Computed values

Zr₃YO (#221)
functional: DFT (r2SCAN)
density: 6.34 g/cm³
energy above competing phases: 257 meV/atom
cohesive energy: 5.84 eV/atom
states at Fermi level: 0.90 per eV per atom

MgHfN2 (I41/amd)
functional: hybrid DFT (HSE06)
formation energy: -1.5 eV/atom

Zr₂HfSe₆ (#164)
functional: DFT (r2SCAN)
density: 5.75 g/cm³
energy above competing phases: 1 meV/atom
cohesive energy: 5.23 eV/atom

MAX-phase GaMo₂C, (10-10) slab
functional: DFT (r2SCAN)
surface energy: 1.7 J/m2

Ag₃La₂ (#63)
functional: DFT (r2SCAN)
formation energy: -0.3 eV/atom

filled skutterudite SnCo₄Sb₁₂
functional: r²SCAN, harmonic
lowest optical phonon at Γ (negative if imaginary) by r2SCAN: 34 cm⁻¹
highest phonon at Γ without the LO shift by r2SCAN: 251 cm⁻¹
lowest phonon among the waves that double the cell (negative if imaginary) by r2SCAN: -36 cm⁻¹
most imaginary phonon (negative, or 0 if there is none) by r2SCAN: -36 cm⁻¹
top of the phonon spectrum by r2SCAN: 252 cm⁻¹

ZrHf₂C₂ (#166)
functional: DFT (r2SCAN)
volume: 15 Å³/atom

ZrMgO₃ (#161), sulfur interstitial defect (Sᵢ)
functional: r²SCAN, against HSE06's band edges
defect's donor level, below the conduction-band bottom: 3.11 eV
defect's acceptor level, above the valence-band top: 3.60 eV
defect's deepest level, from the nearer band edge: 3.11 eV

Ni₇Mg₂₄PbO₃₂ (#221)
functional: r²SCAN+U
density: 4.64 g/cm³
energy above competing phases: 60 meV/atom

AlMg₄Sc₃ (#99)
functional: DFT (r2SCAN)
remark: the magnetic order is undecided
net magnetic moment: 0.1 μB/atom

IrS₄ (#14)
functional: hybrid DFT (HSE06)
calculated band gap: 0.0 eV

PtNi₇Si₈ (#2)
functional: r²SCAN, with the LDA for the positron
positron lifetime in the perfect crystal: 119 ps

ScYO₃ (#73), native scandium interstitial (Scᵢ)
functional: the study of a defect (r²SCAN, against HSE06's band edges)
defect's formation energy in mid-gap, under the growth that favours it: -1.04 eV
interstitial's formation energy in mid-gap, from its element: -1.04 eV

Ca4Ti3O10 (Pbca), (010) surface
functional: DFT (r2SCAN)
surface energy: 1.1 J/m2

Ca4PdO6 (R-3c)
functional: DFT (r2SCAN)
formation energy: -2.5 eV/atom

TiN
functional: DFT (r2SCAN)
lowest plasma frequency of any direction: 7.86 eV
highest plasma frequency of any direction: 7.86 eV
plasma frequency along a: 7.86 eV
plasma frequency along b: 7.86 eV
plasma frequency along c: 7.86 eV
root-mean-square Fermi velocity: 7.40 10⁵ m/s